First-principles data

In4Se3S (Pmn21)
functional: r2SCAN+rVV10
conduction-band mass along the layers: 0.50 m_0
conduction-band density-of-states effective mass: 0.49 m_0
300 K effective density of conduction-band states NC: 8.7e+18 cm^-3
energy of the next conduction band above the lowest one: 0.59 eV
hole effective mass: 1.0 m_0
in-plane hole mass: 1.2 m_0

HgSb2Se2Cl2 (C2/m, No. 12)
functional: r2SCAN+rVV10
conduction-band mass along the layers: 0.14 m_0
conduction-band density-of-states effective mass: 0.36 m_0
300 K effective density of conduction-band states NC: 5.5e+18 cm^-3
energy of the next conduction band above the lowest one: 1.30 eV
hole effective mass: 0.39 m_0
in-plane hole mass: 0.33 m_0

SrSb2F12 (P-1, No. 2)
functional: r2SCAN+rVV10
conduction-band mass along the layers: 0.78 m_0
conduction-band density-of-states effective mass: 0.76 m_0
300 K effective density of conduction-band states NC: 1.6e+19 cm^-3
energy of the next conduction band above the lowest one: 0.97 eV
hole effective mass: 19 m_0
in-plane hole mass: 14 m_0

PdSb2S4 (P21/c, No. 14)
functional: r2SCAN+rVV10
conduction-band mass along the layers: 0.76 m_0
conduction-band density-of-states effective mass: 2.1 m_0
300 K effective density of conduction-band states NC: 7.9e+19 cm^-3
energy of the next conduction band above the lowest one: 0.13 eV
hole effective mass: 0.54 m_0
in-plane hole mass: 0.45 m_0

PbSnBr4 (P2/m)
functional: r2SCAN+rVV10
conduction-band mass along the layers: 0.33 m_0
conduction-band density-of-states effective mass: 0.49 m_0
300 K effective density of conduction-band states NC: 8.7e+18 cm^-3
energy of the next conduction band above the lowest one: 0.95 eV
hole effective mass: 1.3 m_0
in-plane hole mass: 1.2 m_0

PdTeCl2 (P-1, No. 2)
functional: r2SCAN+rVV10
conduction-band mass along the layers: 0.61 m_0
conduction-band density-of-states effective mass: 1.2 m_0
300 K effective density of conduction-band states NC: 3.3e+19 cm^-3
energy of the next conduction band above the lowest one: 0.62 eV
hole effective mass: 1.8 m_0
in-plane hole mass: 2.1 m_0

BiH4Cl (P21/m, No. 11)
functional: r2SCAN+rVV10
conduction-band mass along the layers: 0.12 m_0
conduction-band density-of-states effective mass: 0.78 m_0
300 K effective density of conduction-band states NC: 1.7e+19 cm^-3
energy of the next conduction band above the lowest one: 1.31 eV
hole effective mass: 0.41 m_0
in-plane hole mass: 0.27 m_0

Sn4SeS3 (Pmn21, No. 31)
functional: r2SCAN+rVV10
conduction-band mass along the layers: 0.77 m_0
conduction-band density-of-states effective mass: 0.50 m_0
300 K effective density of conduction-band states NC: 8.8e+18 cm^-3
energy of the next conduction band above the lowest one: 0.38 eV
hole effective mass: 0.91 m_0
in-plane hole mass: 1.1 m_0

niobium oxide dibromide (NbOBr2) (C2, No. 5)
functional: r2SCAN+rVV10
conduction-band mass along the layers: 0.69 m_0
conduction-band density-of-states effective mass: 1.7 m_0
300 K effective density of conduction-band states NC: 5.6e+19 cm^-3
energy of the next conduction band above the lowest one: 0.31 eV
hole effective mass: 7.5 m_0
in-plane hole mass: 8.5 m_0

YCrI6 (C2, No. 5)
functional: r2SCAN+U+rVV10
conduction-band mass along the layers: 3.3 m_0
conduction-band density-of-states effective mass: 2.4 m_0
300 K effective density of conduction-band states NC: 9.6e+19 cm^-3
energy separation to the next conduction band of the same spin: 0.09 eV
ΔE from CBM to opposite-spin CBM: 1.60 eV
hole effective mass: 1.5 m_0

C8H22I4N2Pb (P21/c, No. 14)
functional: r2SCAN+rVV10
conduction-band mass along the layers: 0.31 m_0
conduction-band density-of-states effective mass: 0.92 m_0
300 K effective density of conduction-band states NC: 2.2e+19 cm^-3
energy of the next conduction band above the lowest one: 0.27 eV
hole effective mass: 0.66 m_0
in-plane hole mass: 0.44 m_0

C7H14ClN10O6Sm (P-1)
functional: r2SCAN+rVV10
conduction-band mass along the layers: 21 m_0
conduction-band density-of-states effective mass: 9.9 m_0
300 K effective density of conduction-band states NC: 7.8e+20 cm^-3
energy of the next conduction band above the lowest one: 0.00 eV
hole effective mass: 28 m_0
in-plane hole mass: 31 m_0

PtTeSe4 (C2/m, No. 12)
functional: r2SCAN+rVV10
conduction-band mass along the layers: 0.36 m_0
conduction-band density-of-states effective mass: 0.86 m_0
300 K effective density of conduction-band states NC: 2e+19 cm^-3
energy of the next conduction band above the lowest one: 0.78 eV
hole effective mass: 0.52 m_0
in-plane hole mass: 0.47 m_0

MnPt2Se6 (C2/m, No. 12)
functional: r2SCAN+rVV10
conduction-band mass along the layers: 0.72 m_0
conduction-band density-of-states effective mass: 1.4 m_0
300 K effective density of conduction-band states NC: 4.3e+19 cm^-3
energy separation to the next conduction band of the same spin: 0.02 eV
hole effective mass: 0.93 m_0
in-plane hole mass: 1.4 m_0

NpCl3 (Cmcm)
functional: r2SCAN+rVV10
conduction-band mass along the layers: 43 m_0
conduction-band density-of-states effective mass: 28 m_0
300 K effective density of conduction-band states NC: 3.7e+21 cm^-3
energy separation to the next conduction band of the same spin: 0.00 eV
hole effective mass: 28 m_0
in-plane hole mass: 22 m_0

bismuth diselenide (BiSe2) (C2/m, No. 12)
functional: r2SCAN+rVV10
conduction-band mass along the layers: 0.25 m_0
conduction-band density-of-states effective mass: 1.0 m_0
300 K effective density of conduction-band states NC: 2.6e+19 cm^-3
energy of the next conduction band above the lowest one: 0.11 eV
hole effective mass: 0.29 m_0
in-plane hole mass: 0.20 m_0

V3SBr4Cl3 (Cm)
functional: r2SCAN+U+rVV10
conduction-band mass along the layers: 47 m_0
conduction-band density-of-states effective mass: 10 m_0
300 K effective density of conduction-band states NC: 7.9e+20 cm^-3
energy separation to the next conduction band of the same spin: 0.01 eV
hole effective mass: 8.3 m_0
in-plane hole mass: 17 m_0

InTiI4 (C2/m, No. 12)
functional: r2SCAN+U+rVV10
conduction-band mass along the layers: 3.0 m_0
conduction-band density-of-states effective mass: 7.4 m_0
300 K effective density of conduction-band states NC: 5e+20 cm^-3
energy separation to the next conduction band of the same spin: 0.08 eV
hole effective mass: 0.44 m_0
in-plane hole mass: 0.32 m_0

C4H6CdClN3O3S (P-1, No. 2)
functional: r2SCAN+rVV10
conduction-band mass along the layers: 2.9 m_0
conduction-band density-of-states effective mass: 4.1 m_0
300 K effective density of conduction-band states NC: 2.1e+20 cm^-3
energy of the next conduction band above the lowest one: 0.02 eV
hole effective mass: 3.6 m_0
in-plane hole mass: 2.7 m_0

Mg2CrI6 (C2/m, No. 12)
functional: r2SCAN+U+rVV10
conduction-band mass along the layers: 1.5 m_0
conduction-band density-of-states effective mass: 6.1 m_0
300 K effective density of conduction-band states NC: 3.8e+20 cm^-3
energy separation to the next conduction band of the same spin: 2.07 eV
hole effective mass: 2.3 m_0
in-plane hole mass: 1.6 m_0

vanadium tetrafluoride (VF4) (Pmna, No. 53)
functional: r2SCAN+U+rVV10
conduction-band mass along the layers: 21 m_0
conduction-band density-of-states effective mass: 23 m_0
300 K effective density of conduction-band states NC: 2.8e+21 cm^-3
energy separation to the next conduction band of the same spin: 0.00 eV
hole effective mass: 10 m_0
in-plane hole mass: 7.0 m_0

ThI3Cl (C2/m, No. 12)
functional: r2SCAN+rVV10
conduction-band mass along the layers: 7.5 m_0
conduction-band density-of-states effective mass: 8.8 m_0
300 K effective density of conduction-band states NC: 6.5e+20 cm^-3
energy of the next conduction band above the lowest one: 0.01 eV
hole effective mass: 1.3 m_0
in-plane hole mass: 1.1 m_0

WAs2O8 (C2/m)
functional: r2SCAN+rVV10
conduction-band mass along the layers: 0.80 m_0
conduction-band density-of-states effective mass: 2.2 m_0
300 K effective density of conduction-band states NC: 8.4e+19 cm^-3
energy of the next conduction band above the lowest one: 0.01 eV
hole effective mass: 8.5 m_0
in-plane hole mass: 5.7 m_0

CdTeBr6 (C2/m, No. 12)
functional: r2SCAN+rVV10
conduction-band mass along the layers: 1.1 m_0
conduction-band density-of-states effective mass: 4.4 m_0
300 K effective density of conduction-band states NC: 2.3e+20 cm^-3
energy of the next conduction band above the lowest one: 0.03 eV
hole effective mass: 1.1 m_0
in-plane hole mass: 0.84 m_0

MnSb2F8 (C2/m)
functional: r2SCAN+U+rVV10
conduction-band mass along the layers: 1.9 m_0
conduction-band density-of-states effective mass: 1.2 m_0
300 K effective density of conduction-band states NC: 3.3e+19 cm^-3
energy separation to the next conduction band of the same spin: 0.06 eV
hole effective mass: 9.9 m_0
in-plane hole mass: 12 m_0

La(H2PO2)3·H2O (P-1, No. 2)
functional: r2SCAN+rVV10
conduction-band mass along the layers: 5.7 m_0
conduction-band density-of-states effective mass: 3.8 m_0
300 K effective density of conduction-band states NC: 1.8e+20 cm^-3
energy of the next conduction band above the lowest one: 0.03 eV
hole effective mass: 27 m_0
in-plane hole mass: 32 m_0

BiIrBr6 (C2)
functional: r2SCAN+rVV10
conduction-band mass along the layers: 2.3 m_0
conduction-band density-of-states effective mass: 1.9 m_0
300 K effective density of conduction-band states NC: 6.6e+19 cm^-3
energy of the next conduction band above the lowest one: 0.28 eV
hole effective mass: 2.4 m_0
in-plane hole mass: 2.8 m_0

CdBr (C2/m, No. 12)
functional: r2SCAN+rVV10
conduction-band mass along the layers: 0.47 m_0
conduction-band density-of-states effective mass: 0.88 m_0
300 K effective density of conduction-band states NC: 2.1e+19 cm^-3
energy of the next conduction band above the lowest one: 2.13 eV
hole effective mass: 1.9 m_0
in-plane hole mass: 1.5 m_0

TlAuCl2F2 (C2/c, No. 15)
functional: r2SCAN+rVV10
conduction-band mass along the layers: 2.2 m_0
conduction-band density-of-states effective mass: 5.7 m_0
300 K effective density of conduction-band states NC: 3.4e+20 cm^-3
energy of the next conduction band above the lowest one: 0.19 eV
hole effective mass: 1.5 m_0
in-plane hole mass: 2.1 m_0

YVSe2S2 (P-1, No. 2)
functional: r2SCAN+rVV10
conduction-band mass along the layers: 1.6 m_0
conduction-band density-of-states effective mass: 3.3 m_0
300 K effective density of conduction-band states NC: 1.5e+20 cm^-3
energy of the next conduction band above the lowest one: 0.27 eV
hole effective mass: 1.2 m_0
in-plane hole mass: 0.98 m_0

Rh2Te2BrCl (Cm, No. 8)
functional: r2SCAN+rVV10
conduction-band mass along the layers: 0.43 m_0
conduction-band density-of-states effective mass: 1.6 m_0
300 K effective density of conduction-band states NC: 5e+19 cm^-3
energy of the next conduction band above the lowest one: 0.42 eV
hole effective mass: 1.3 m_0
in-plane hole mass: 1.8 m_0

Pd4Te3Br4 (P-1, No. 2)
functional: r2SCAN+rVV10
conduction-band mass along the layers: 0.48 m_0
conduction-band density-of-states effective mass: 3.2 m_0
300 K effective density of conduction-band states NC: 1.4e+20 cm^-3
energy of the next conduction band above the lowest one: 0.02 eV
hole effective mass: 3.6 m_0
in-plane hole mass: 3.0 m_0